MACE-MPA-0 (machine-learned potential) gives a neutral silver-site vacancy (site 5 of 7) in AuAg14Zn (space group Amm2, orthorhombic) (32-atom cell, from the pure elements) a ΔEf of 0.7 eV. r2SCAN gives neutral hydrogen in an interstitial position in SnSi5C6 (space group P-4m2, tetragonal) (48-atom cell, from the pure elements) a ΔEf of 2.3 eV. r2SCAN predicts that a neutral barium-site vacancy (site 2 of 2) in Ba6NO3F2 (space group C2/m, monoclinic) (36-atom cell, from the pure elements) has a ΔEf of 0.7 eV. r²SCAN+rVV10 predicts that a neutral germanium-site vacancy in ZrWGe (space group Pnma, orthorhombic) (24-atom cell, from the pure elements) (remark: doubtful: it includes the strain energy of another functional's geometry) has a ΔEf of 3.8 eV. GAM gives a neutral molybdenum-site vacancy (next to 8 Ge and 2 Si) in ordered MoSi0.5Ge1.5 (space group Cm, monoclinic) (36-atom cell, from the pure elements) (remark: doubtful: it includes the strain energy of another functional's geometry) a ΔEf of 4.2 eV. TM gives a neutral carbon-site vacancy (next to 3 Ta and 2 W) in Ta3W5C3N5 (space group Pm, monoclinic) (32-atom cell, from the pure elements) (remark: doubtful: it includes the strain energy of another functional's geometry) a ΔEf of 0.9 eV. PBEsol gives a neutral scandium-site vacancy (12-fold site) in Mg3Sc4Rh (space group P4/mmm, tetragonal) (32-atom cell, from the pure elements) a ΔEf of 1.5 eV. PBEsol predicts that a neutral arsenic-site vacancy in CaCuAs (space group P-6m2, hexagonal) (24-atom cell, from the pure elements) has a ΔEf of 3.4 eV. PBEsol predicts that a neutral indium-on-scandium antisite (10-fold site) in Sc4In2O (space group I4/mmm, tetragonal) (35-atom cell, from the pure elements) has a ΔEf of 1.0 eV. PBEsol predicts that a neutral silicon-site vacancy (next to 1 Ge, 1 Nb, 4 Si and 4 W) in NbWGe2Si2 (space group P4mm, tetragonal) (24-atom cell, from the pure elements) has a ΔEf of 3.3 eV. PBEsol predicts that a neutral magnesium-on-germanium antisite (8-fold site) in BaMg4Ge3 (space group P4/mmm, tetragonal) (32-atom cell, from the pure elements) has a ΔEf of 2.1 eV. PET-OMat-S (machine-learned potential) gives neutral hydrogen in an interstitial position in Ba2Au4GaGe3 (space group P-4m2, tetragonal) (30-atom cell, from the pure elements) a ΔEf of 0.2 eV. r²SCAN+SOC predicts that a neutral Zr-on-Ti antisite (site 5 of 5) in Zr2Ti6Si7Ge (space group Cm) (32-atom cell, from the pure elements) (remark: doubtful: it includes the strain energy of another functional's geometry) has a ΔEf of -0.4 eV. MACE-MPA-0 (machine-learned potential) gives a neutral scandium-site vacancy (site 2 of 2) in Sc3Ti2TaN6 (space group C2/m, monoclinic) (36-atom cell, from the pure elements) a ΔEf of 3.6 eV. PET-OMat-S (machine-learned potential) predicts that neutral boron in an interstitial position in ScZnGa5 (space group P4/mmm, tetragonal) (28-atom cell, from the pure elements) has a ΔEf of 1.5 eV. PBEsol gives a neutral N interstitial in In6GaAlN8 (space group P3m1) (32-atom cell, from the pure elements) (remark: doubtful) a ΔEf of 3.7 eV. r2SCAN predicts that a neutral Ni-on-Si antisite in ZrNi5Si (space group P4/mmm) (28-atom cell, from the pure elements) has a ΔEf of 2.5 eV. N12 predicts that a neutral ruthenium-on-tungsten antisite in Ta2WRu (space group Fm-3m, cubic) (32-atom cell, from the pure elements) has a ΔEf of -0.3 eV. PBEsol predicts that a neutral selenium-on-bromine antisite (site 1 of 2) in Tl2SeBr6 (space group I4/m, tetragonal) (36-atom cell, from the pure elements) has a ΔEf of 1.9 eV. MACE-MPA-0 (machine-learned potential) gives a neutral vanadium-site vacancy in CsVN2 (space group Fd-3m, cubic) (32-atom cell, from the pure elements) a ΔEf of 7.4 eV. PET-MAD-S 1.6 (machine-learned potential) predicts that a neutral indium-on-arsenic antisite (site 2 of 5) in ordered In0.25Al0.75As (space group P-4m2, tetragonal) (32-atom cell, from the pure elements) has a ΔEf of 2.9 eV. PET-OMAD-S (machine-learned potential) gives a neutral indium-site vacancy (next to 1 Ge and 5 S) in In4GeS3 (space group I4/mmm, tetragonal) (32-atom cell, from the pure elements) a ΔEf of 0.7 eV. SOGGA11 gives a neutral germanium-site vacancy (next to 3 Ge, 2 Si, 2 Ti and 3 V) in Ti3VGe4Si4 (space group C2, monoclinic) (36-atom cell, from the pure elements) (remark: doubtful: it includes the strain energy of another functional's geometry) a ΔEf of 1.1 eV. PET-OMat-S (machine-learned potential) predicts that a neutral vanadium-on-lithium antisite (next to 4 Li, 4 N and 2 V) in alpha-lithium nitridovanadate (48-atom cell, from the pure elements) has a ΔEf of 1.7 eV. PBEsol gives a neutral Hf vacancy (site 1 of 5) in Hf12ZrAl3 (space group P4/mmm) (32-atom cell, from the pure elements) a ΔEf of 2.3 eV. PET-OMat-S+D3(BJ) (machine-learned potential) gives a neutral arsenic-site vacancy (site 2 of 2) in In3PAs2 (space group P21, monoclinic) (24-atom cell, from the pure elements) a ΔEf of 2.1 eV. mBEEF predicts that a neutral vanadium-site vacancy in Hf2Nb2VC5 (space group R-3m, rhombohedral) (40-atom cell, from the pure elements) (remark: doubtful: it includes the strain energy of another functional's geometry) has a ΔEf of 4.7 eV. r²SCAN+D3(BJ) gives a neutral gallium-on-selenium antisite (site 3 of 4) in a sheet of ordered In0.875Ga0.125Se (32-atom cell, from the pure elements) (remark: doubtful: it includes the strain energy of another functional's geometry) a ΔEf of 3.4 eV. r2SCAN gives a neutral platinum-site vacancy (site 5 of 5) in Pt7Cu5 (space group Pmm2, orthorhombic) (36-atom cell, Cu-rich) a ΔEf of 1.2 eV. optB88-vdW predicts that a neutral Ca vacancy in CaLa3Te4 (space group Cmmm) (32-atom cell, from the pure elements) (remark: doubtful: it includes the strain energy of another functional's geometry) has a ΔEf of 1.5 eV. r²SCAN+D3(BJ)-ATM predicts that a neutral tungsten-on-tantalum antisite (next to 4 Mo, 4 Ta and 6 W) in ordered TaW1.5Mo1.5 (space group Pmm2, orthorhombic) (32-atom cell, from the pure elements) (remark: doubtful: it includes the strain energy of another functional's geometry) has a ΔEf of 0.3 eV. PBEsol predicts that a neutral hafnium-on-tin antisite (site 1 of 2) in HfZrSn2S8 (space group I-4m2, tetragonal) (24-atom cell, from the pure elements) has a ΔEf of -2.3 eV.